Q: What does LAK on r2SCAN geometries give for an O atom (of a hydroxyl; neighbours In at 2.13 Å (which has 5 O), In at 2.16 Å (6 O); H at 0.982 Å; 0.98 Å from the defect) at interstitial H (charge -1; as a hydroxyl; nearest metals Zn at 2.3 Å, In at 2.5 Å, In at 2.6 Å, In at 3.0 Å and Ga at 3.5 Å) in a-InGaZnO₄ at a low density of 5.53 g/cm³ (remark: such values missed their lab check; a learned potential made the glass; metals trap two of the electrons, and in HSE06 such forms are almost never as stable as charge +1; includes a lasting rearrangement of the glass)?
A: The quadrupole coupling C_Q of ¹⁷O is -5.79 MHz and the field-gradient asymmetry η is 0.67.